| formula | space group | functional | elastic modulus C44 [GPa] | polycrystalline Poisson's ratio ν (Hill average) |
|---|---|---|---|---|
| BaMgCu2Si2 | P-3m1 | PET-OMAD-S (machine-learned potential) | 36.58 | 0.234 |